Relaxed structures from a DFT study of Zn on Ge's site at the perfect screw dislocation in Ge (Fd-3m)

They can include metastable forms and reference structures, such as a clean host or a free molecule. Learned potentials proposed many of the starting structures, and made any amorphous part.

The defect in the dipole's cell (Ge575Zn, charge -1, net moment 1 μB), relaxed in r2SCAN:
576
Lattice="21.2816 -19.7002 2.0054 20.7081 19.7002 -2.014 0 0 16.0607" pbc="T T T"
Ge 30.178 10.244 -0.994
Ge 27.842 9.473 -0.768
Ge 13.867 6.907 -0.661
Ge 13.871 9.366 -0.728
Ge 25.528 6.193 -0.556
Ge 16.188 10.212 -0.587
Ge 23.177 10.287 -0.564
Ge 16.184 12.674 -0.557
Ge 25.488 13.59 -0.604
Ge 18.555 6.14 -0.489
Ge 20.87 6.984 -0.476
Ge 20.858 9.444 -0.523
Ge 23.166 12.749 -0.514
Ge 18.5 13.514 -0.476
Ge 18.588 3.682 -0.341
Ge 18.472 15.974 -0.343
Ge 20.779 16.827 -0.316
Ge 20.713 19.283 -0.061
Ge 16.448 0.38 -0.032
Ge 40.803 0.409 -0.001
Ge 14.19 -0.475 0.051
Ge 5.836 0.472 0.086
Ge 30.082 0.541 0.281
Ge 25.752 -3.665 0.41
Ge 14.115 -2.94 0.376
Ge 5.714 2.921 0.373
Ge 35.993 3.597 0.389
Ge 28.068 -2.818 0.551
Ge 8.047 3.671 0.629
Ge 11.836 -3.879 0.67
Zn 33.75 2.741 0.669
Ge 8.046 6.151 0.731
Ge 11.827 -6.3 0.752
Ge 30.461 -6.967 0.867
Ge 31.368 6.952 0.9
Ge 10.36 9.423 1.007
Ge 31.361 9.416 0.961
Ge 9.474 -6.993 1.089
Ge 10.36 6.955 1.089
Ge 32.776 -6.158 1.221
Ge 29.008 6.267 1.225
Ge 12.696 10.199 1.232
Ge 32.772 -3.676 1.311
Ge 28.998 3.845 1.313
Ge 26.681 10.287 1.291
Ge 7.063 -2.775 1.441
Ge 12.754 2.799 1.405
Ge 15.051 6.109 1.396
Ge 17.362 9.406 1.438
Ge 24.352 9.47 1.426
Ge 26.675 12.755 1.35
Ge 15.008 13.5 1.433
Ge 22.045 6.168 1.539
Ge 17.372 6.945 1.491
Ge 24.361 7.01 1.462
Ge 19.68 10.247 1.483
Ge 19.667 12.706 1.525
Ge 21.982 13.549 1.518
Ge 4.748 -3.641 1.563
Ge 35.096 -2.893 1.562
Ge 26.714 2.92 1.595
Ge 15.072 3.646 1.55
Ge 10.754 -0.568 1.675
Ge 19.763 2.858 1.703
Ge 22.069 3.708 1.68
Ge 21.947 16.006 1.66
Ge 34.949 -0.419 1.805
Ge 26.638 0.456 1.916
Ge 17.542 -0.454 2.037
Ge 24.38 -0.397 1.996
Ge 2.288 0.441 1.987
Ge 12.971 0.37 1.965
Ge 19.843 0.403 1.984
Ge 37.285 0.401 1.969
Ge 6.973 -0.34 2.116
Ge 20.036 -16.834 2.271
Ge 22.343 -15.984 2.295
Ge 22.238 -3.697 2.304
Ge 17.595 -2.912 2.279
Ge 24.543 -2.843 2.347
Ge 37.258 2.858 2.323
Ge 22.319 -13.525 2.434
Ge 19.957 -6.998 2.441
Ge 22.27 -6.154 2.45
Ge 15.287 -3.758 2.385
Ge 4.544 3.741 2.387
Ge 17.655 -12.756 2.48
Ge 24.634 -12.685 2.51
Ge 17.655 -10.3 2.533
Ge 24.633 -10.224 2.544
Ge 19.968 -9.455 2.486
Ge 15.3 -6.216 2.526
Ge 15.359 -13.641 2.58
Ge 26.955 -6.921 2.619
Ge 10.625 -2.894 2.616
Ge 32.51 3.643 2.627
Ge 12.986 -9.505 2.741
Ge 26.95 -9.379 2.684
Ge 12.988 -7.053 2.746
Ge 29.31 -3.648 2.688
Ge 29.292 -6.122 2.811
Ge 9.201 3.007 2.763
Ge 30.098 0.619 2.931
Ge 32.529 6.092 2.853
Ge 9.103 0.597 3.047
Ge 30.178 10.261 3.025
Ge 33.979 -7.045 3.226
Ge 8.3 -6.133 3.167
Ge 11.55 6.116 3.168
Ge 8.315 -3.657 3.284
Ge 31.622 -2.878 3.344
Ge 30.201 3.029 3.261
Ge 11.553 3.644 3.314
Ge 27.85 7.015 3.292
Ge 13.864 9.403 3.293
Ge 27.847 9.475 3.279
Ge 13.873 6.935 3.361
Ge 16.189 10.221 3.426
Ge 23.174 10.278 3.448
Ge 25.484 13.577 3.398
Ge 18.548 6.132 3.523
Ge 25.527 6.199 3.468
Ge 20.865 6.977 3.534
Ge 20.855 9.437 3.488
Ge 16.177 12.684 3.454
Ge 23.165 12.738 3.496
Ge 18.494 13.523 3.539
Ge 36.273 -3.734 3.566
Ge 3.544 -2.836 3.632
Ge 16.265 2.819 3.618
Ge 25.543 3.74 3.597
Ge 38.583 -2.899 3.684
Ge 23.238 2.893 3.712
Ge 18.577 3.671 3.67
Ge 18.466 15.985 3.674
Ge 20.774 16.83 3.703
Ge 38.523 -0.438 3.918
Ge 27.978 -0.335 3.868
Ge 3.377 -0.392 3.983
Ge 21.006 -0.421 4.023
Ge 16.31 0.371 3.99
Ge 23.289 0.438 3.992
Ge 33.965 0.407 3.982
Ge 40.83 0.408 3.984
Ge 20.69 19.285 3.982
Ge 13.99 -0.49 4.1
Ge 5.636 0.459 4.067
Ge 23.521 -16.806 4.275
Ge 18.867 -16.025 4.322
Ge 18.764 -3.732 4.305
Ge 21.069 -2.877 4.279
Ge 31.757 -0.553 4.288
Ge 18.788 -6.191 4.442
Ge 25.746 -3.639 4.421
Ge 14.112 -2.94 4.389
Ge 5.713 2.923 4.39
Ge 36.051 3.64 4.408
Ge 18.837 -13.564 4.461
Ge 25.807 -13.501 4.52
Ge 21.15 -12.718 4.453
Ge 21.143 -10.258 4.495
Ge 23.461 -9.415 4.537
Ge 16.474 -7.034 4.521
Ge 23.454 -6.953 4.483
Ge 28.061 -2.772 4.537
Ge 14.154 -12.805 4.621
Ge 16.475 -9.494 4.555
Ge 25.773 -6.106 4.579
Ge 11.779 -3.691 4.646
Ge 33.71 2.835 4.562
Ge 28.128 -12.685 4.694
Ge 14.162 -10.348 4.698
Ge 28.129 -10.228 4.708
Ge 7.992 3.86 4.684
Ge 11.782 -6.171 4.752
Ge 8.001 6.28 4.762
Ge 30.466 -6.981 4.888
Ge 31.353 6.967 4.902
Ge 30.458 -9.443 4.962
Ge 10.364 9.431 5.023
Ge 31.352 9.425 4.98
Ge 9.466 -6.972 5.115
Ge 10.356 6.969 5.098
Ge 32.82 -6.288 5.22
Ge 32.829 -3.866 5.291
Ge 29.041 6.153 5.258
Ge 12.693 10.215 5.276
Ge 26.661 10.313 5.304
Ge 7.075 -2.818 5.422
Ge 29.025 3.673 5.365
Ge 15.051 6.093 5.408
Ge 17.363 9.402 5.449
Ge 24.345 9.471 5.443
Ge 26.658 12.769 5.371
Ge 12.765 2.76 5.451
Ge 17.371 6.939 5.506
Ge 24.351 7.011 5.478
Ge 19.682 10.245 5.495
Ge 19.672 12.707 5.535
Ge 15.014 13.492 5.459
Ge 21.99 13.552 5.529
Ge 4.755 -3.662 5.564
Ge 35.108 -2.924 5.581
Ge 26.701 2.923 5.62
Ge 15.081 3.624 5.569
Ge 22.036 6.172 5.554
Ge 9.072 0.55 5.689
Ge 19.754 2.86 5.715
Ge 22.06 3.714 5.692
Ge 21.959 16.012 5.67
Ge 35.178 -0.457 5.897
Ge 26.833 0.474 5.895
Ge 17.536 -0.456 6.003
Ge 6.856 -0.389 5.98
Ge 24.515 -0.389 6.005
Ge 19.819 0.404 5.972
Ge 37.44 0.383 5.996
Ge 12.854 0.325 6.129
Ge 2.285 0.438 6.054
Ge 20.053 -16.839 6.284
Ge 22.358 -15.992 6.31
Ge 22.247 -3.688 6.323
Ge 17.586 -2.911 6.285
Ge 37.266 2.827 6.348
Ge 22.328 -13.532 6.447
Ge 15.282 -3.762 6.404
Ge 24.559 -2.836 6.373
Ge 4.544 3.741 6.401
Ge 17.653 -12.759 6.494
Ge 24.642 -12.69 6.526
Ge 17.649 -10.298 6.547
Ge 19.966 -9.454 6.503
Ge 19.959 -6.995 6.46
Ge 15.299 -6.22 6.533
Ge 22.275 -6.148 6.467
Ge 15.334 -13.599 6.596
Ge 24.634 -10.231 6.559
Ge 26.951 -6.949 6.626
Ge 9.203 2.874 6.629
Ge 12.978 -9.501 6.723
Ge 26.959 -9.415 6.692
Ge 12.979 -7.041 6.709
Ge 29.271 -3.657 6.672
Ge 32.51 3.638 6.717
Ge 29.273 -6.128 6.818
Ge 10.627 -3.023 6.779
Ge 32.519 6.112 6.845
Ge 31.72 -0.605 6.931
Ge 30.171 10.257 7.041
Ge 10.725 -0.613 7.063
Ge 8.279 -6.128 7.194
Ge 31.623 -3.016 7.216
Ge 11.53 6.11 7.175
Ge 33.974 -7.027 7.292
Ge 8.276 -3.658 7.334
Ge 11.513 3.636 7.297
Ge 27.836 7.03 7.262
Ge 13.872 9.364 7.3
Ge 27.837 9.481 7.266
Ge 30.197 2.885 7.387
Ge 13.868 6.906 7.368
Ge 16.189 10.208 7.44
Ge 25.488 13.59 7.427
Ge 18.555 6.141 7.541
Ge 25.523 6.196 7.477
Ge 20.858 9.445 7.507
Ge 23.177 10.287 7.466
Ge 16.187 12.668 7.469
Ge 23.166 12.749 7.516
Ge 36.275 -3.75 7.586
Ge 3.566 -2.841 7.636
Ge 16.282 2.827 7.645
Ge 25.53 3.738 7.622
Ge 20.87 6.985 7.554
Ge 18.501 13.512 7.553
Ge 38.58 -2.904 7.711
Ge 23.225 2.893 7.721
Ge 18.588 3.683 7.69
Ge 18.474 15.971 7.688
Ge 20.781 16.825 7.713
Ge 33.852 0.33 7.859
Ge 38.526 -0.451 7.995
Ge 3.518 -0.392 8.005
Ge 20.982 -0.421 8.011
Ge 27.854 -0.384 8.029
Ge 16.448 0.38 7.999
Ge 23.283 0.435 7.958
Ge 40.809 0.406 8.028
Ge 20.715 19.28 7.971
Ge 14.191 -0.474 8.081
Ge 5.837 0.471 8.115
Ge 23.519 -16.804 8.303
Ge 18.867 -16.022 8.323
Ge 18.755 -3.727 8.316
Ge 21.061 -2.876 8.29
Ge 30.07 0.555 8.316
Ge 25.751 -3.662 8.439
Ge 14.115 -2.939 8.406
Ge 5.718 2.92 8.403
Ge 36.072 3.62 8.428
Ge 18.837 -13.564 8.473
Ge 25.81 -13.501 8.545
Ge 21.152 -12.721 8.462
Ge 21.142 -10.262 8.508
Ge 23.459 -9.42 8.55
Ge 16.465 -7.033 8.537
Ge 23.451 -6.961 8.499
Ge 18.78 -6.187 8.456
Ge 14.146 -12.781 8.648
Ge 16.471 -9.493 8.571
Ge 25.771 -6.125 8.592
Ge 28.069 -2.815 8.583
Ge 33.755 2.759 8.561
Ge 14.144 -10.312 8.711
Ge 11.836 -3.877 8.701
Ge 8.05 3.67 8.659
Ge 28.123 -12.665 8.761
Ge 28.126 -10.211 8.754
Ge 11.826 -6.298 8.782
Ge 8.046 6.15 8.761
Ge 30.461 -6.969 8.897
Ge 31.354 6.966 8.925
Ge 30.462 -9.436 8.978
Ge 10.359 9.421 9.037
Ge 31.359 9.428 8.994
Ge 9.471 -6.984 9.124
Ge 10.361 6.953 9.119
Ge 32.776 -6.165 9.25
Ge 32.774 -3.686 9.349
Ge 28.992 3.857 9.338
Ge 28.998 6.277 9.257
Ge 12.696 10.194 9.261
Ge 26.678 10.29 9.325
Ge 12.754 2.799 9.435
Ge 15.051 6.11 9.427
Ge 26.674 12.759 9.383
Ge 7.064 -2.776 9.472
Ge 17.371 6.946 9.522
Ge 24.36 7.013 9.495
Ge 17.361 9.406 9.468
Ge 24.351 9.473 9.458
Ge 19.679 10.247 9.513
Ge 15.013 13.48 9.464
Ge 21.981 13.549 9.548
Ge 4.748 -3.641 9.594
Ge 35.108 -2.936 9.601
Ge 26.71 2.922 9.628
Ge 15.072 3.647 9.581
Ge 22.043 6.169 9.571
Ge 19.667 12.706 9.556
Ge 10.754 -0.568 9.706
Ge 19.76 2.859 9.735
Ge 22.066 3.709 9.714
Ge 21.947 16.007 9.692
Ge 34.982 -0.489 9.89
Ge 26.636 0.457 9.947
Ge 24.378 -0.397 10.027
Ge 2.29 0.44 10.016
Ge 12.971 0.37 9.995
Ge 19.843 0.404 10.015
Ge 37.301 0.374 10.009
Ge 17.541 -0.453 10.068
Ge 6.973 -0.34 10.147
Ge 20.035 -16.838 10.301
Ge 22.343 -15.985 10.324
Ge 22.236 -3.699 10.334
Ge 17.595 -2.911 10.31
Ge 15.287 -3.757 10.415
Ge 24.541 -2.845 10.377
Ge 37.253 2.823 10.389
Ge 4.545 3.74 10.415
Ge 22.318 -13.526 10.464
Ge 17.653 -12.77 10.509
Ge 24.633 -12.686 10.54
Ge 19.963 -9.463 10.516
Ge 19.953 -7.003 10.471
Ge 22.267 -6.157 10.48
Ge 15.331 -13.611 10.604
Ge 17.645 -10.308 10.562
Ge 24.632 -10.225 10.574
Ge 26.954 -6.923 10.649
Ge 15.3 -6.215 10.557
Ge 10.625 -2.894 10.647
Ge 26.949 -9.381 10.714
Ge 29.309 -3.653 10.717
Ge 32.555 3.629 10.701
Ge 12.986 -9.502 10.773
Ge 12.988 -7.051 10.777
Ge 29.291 -6.126 10.841
Ge 9.202 3.007 10.794
Ge 32.547 6.099 10.853
Ge 30.102 0.591 10.958
Ge 9.103 0.597 11.078
Ge 30.18 10.258 11.061
Ge 8.299 -6.129 11.202
Ge 11.549 6.116 11.199
Ge 33.979 -7.053 11.256
Ge 8.314 -3.655 11.318
Ge 30.203 3 11.258
Ge 11.554 3.644 11.345
Ge 27.853 7.017 11.331
Ge 13.863 9.402 11.324
Ge 27.847 9.477 11.312
Ge 31.619 -2.892 11.376
Ge 13.873 6.935 11.392
Ge 25.483 13.578 11.43
Ge 25.528 6.199 11.5
Ge 20.854 9.438 11.52
Ge 16.189 10.219 11.46
Ge 23.172 10.279 11.48
Ge 16.178 12.68 11.49
Ge 23.163 12.74 11.528
Ge 36.281 -3.764 11.602
Ge 16.263 2.819 11.649
Ge 25.546 3.741 11.632
Ge 18.547 6.133 11.555
Ge 20.864 6.978 11.566
Ge 18.494 13.521 11.571
Ge 38.586 -2.908 11.717
Ge 3.543 -2.836 11.662
Ge 23.239 2.893 11.743
Ge 18.575 3.672 11.701
Ge 18.465 15.981 11.709
Ge 20.772 16.83 11.735
Ge 27.973 -0.342 11.899
Ge 3.377 -0.392 12.015
Ge 38.529 -0.449 11.966
Ge 16.309 0.372 12.021
Ge 23.29 0.438 12.024
Ge 33.971 0.361 12.024
Ge 40.833 0.403 12.015
Ge 20.689 19.284 12.017
Ge 13.99 -0.49 12.131
Ge 21.007 -0.421 12.054
Ge 5.636 0.459 12.097
Ge 23.523 -16.807 12.303
Ge 18.86 -16.032 12.347
Ge 18.764 -3.733 12.335
Ge 21.07 -2.877 12.31
Ge 31.752 -0.576 12.328
Ge 14.112 -2.94 12.42
Ge 5.712 2.923 12.42
Ge 18.828 -13.571 12.496
Ge 21.145 -12.723 12.483
Ge 21.138 -10.262 12.526
Ge 23.451 -6.956 12.513
Ge 18.788 -6.192 12.472
Ge 25.742 -3.643 12.45
Ge 36.069 3.626 12.47
Ge 25.807 -13.503 12.55
Ge 16.478 -9.494 12.588
Ge 23.457 -9.419 12.566
Ge 16.475 -7.034 12.552
Ge 25.77 -6.111 12.609
Ge 28.058 -2.78 12.566
Ge 33.746 2.783 12.617
Ge 14.168 -12.797 12.667
Ge 28.128 -12.688 12.724
Ge 14.163 -10.34 12.731
Ge 28.128 -10.231 12.738
Ge 11.779 -3.691 12.677
Ge 7.991 3.859 12.715
Ge 11.782 -6.171 12.785
Ge 8.001 6.28 12.793
Ge 30.463 -6.986 12.919
Ge 31.375 6.93 12.942
Ge 30.456 -9.447 12.992
Ge 31.363 9.403 13.005
Ge 9.468 -6.972 13.149
Ge 10.356 6.97 13.128
Ge 10.363 9.431 13.054
Ge 32.818 -6.297 13.249
Ge 32.828 -3.878 13.323
Ge 29.052 6.142 13.287
Ge 12.692 10.216 13.308
Ge 26.662 10.313 13.337
Ge 29.064 3.664 13.399
Ge 15.05 6.093 13.44
Ge 26.658 12.769 13.401
Ge 7.073 -2.816 13.454
Ge 12.765 2.761 13.483
Ge 17.37 6.939 13.538
Ge 24.352 7.011 13.51
Ge 17.362 9.403 13.483
Ge 24.345 9.471 13.473
Ge 19.682 10.245 13.527
Ge 15.011 13.494 13.495
Ge 4.754 -3.661 13.596
Ge 35.112 -2.949 13.605
Ge 26.721 2.92 13.645
Ge 15.08 3.625 13.601
Ge 22.036 6.172 13.584
Ge 19.671 12.707 13.567
Ge 21.988 13.552 13.56
Ge 9.072 0.55 13.72
Ge 19.754 2.86 13.744
Ge 22.061 3.713 13.723
Ge 21.957 16.013 13.702
Ge 35.177 -0.498 13.945
Ge 26.838 0.471 13.931
Ge 17.536 -0.457 14.033
Ge 6.855 -0.387 14.012
Ge 24.518 -0.389 14.036
Ge 19.819 0.403 14.002
Ge 37.428 0.387 14.028
Ge 2.284 0.437 14.085
Ge 12.854 0.325 14.16
Ge 20.05 -16.843 14.312
Ge 22.354 -15.996 14.333
Ge 17.587 -2.912 14.316
Ge 15.282 -3.763 14.434
Ge 22.248 -3.689 14.353
Ge 24.56 -2.837 14.404
Ge 37.274 2.832 14.425
Ge 4.54 3.74 14.43
Ge 22.325 -13.536 14.477
Ge 17.651 -12.764 14.532
Ge 19.966 -9.457 14.535
Ge 19.959 -6.997 14.491
Ge 22.275 -6.15 14.498
Ge 15.333 -13.61 14.643
Ge 24.639 -12.694 14.555
Ge 17.649 -10.302 14.581
Ge 24.629 -10.236 14.589
Ge 15.3 -6.221 14.564
Ge 26.954 -9.422 14.722
Ge 12.979 -7.042 14.741
Ge 26.944 -6.958 14.656
Ge 29.26 -3.674 14.7
Ge 9.201 2.874 14.661
Ge 12.982 -9.504 14.76
Ge 29.264 -6.14 14.849
Ge 10.627 -3.023 14.81
Ge 32.57 3.553 14.793
Ge 32.535 6.048 14.891
Ge 31.738 -0.635 14.959
Ge 10.725 -0.613 15.094
Ge 8.279 -6.129 15.225
Ge 31.605 -3.035 15.239
Ge 11.529 6.111 15.206
Ge 33.973 -7.026 15.324
Ge 11.512 3.636 15.328
Ge 27.844 7.022 15.293
Ge 8.275 -3.658 15.365
Ge 30.226 2.871 15.431
Ge 36.271 -3.746 15.623
Ge 25.541 3.735 15.647
Ge 38.577 -2.901 15.743
Ge 3.564 -2.839 15.668
Ge 16.283 2.827 15.675
Ge 23.232 2.892 15.747
Ge 33.829 0.425 15.79
Ge 3.517 -0.391 16.037
Ge 20.983 -0.421 16.041
Ge 38.518 -0.446 16.026
Ge 23.285 0.435 15.988
Ge 27.861 -0.388 16.064
Ge 23.514 -16.804 16.331
Ge 18.869 -16.027 16.35
Ge 18.756 -3.727 16.346
Ge 21.062 -2.876 16.321
Ge 18.839 -13.568 16.51
Ge 21.15 -12.722 16.492
Ge 21.143 -10.263 16.539
Ge 23.451 -6.962 16.53
Ge 18.78 -6.188 16.486
Ge 25.809 -13.501 16.575
Ge 16.472 -9.495 16.605
Ge 23.458 -9.421 16.58
Ge 16.465 -7.034 16.568
Ge 25.769 -6.127 16.622
Ge 14.147 -12.795 16.7
Ge 14.147 -10.323 16.745
Ge 28.122 -12.664 16.792
Ge 28.125 -10.211 16.784
Ge 30.462 -9.435 17.01
